Simulation summary

Crystal, Symmetry, Method, Volume per atom [Å3/atom]
Cu16Zn8HfGe7S32, P-4, r2SCANh, 18.7
Lu2Hf2N3, R-3m, DFT-r2SCAN, 14.2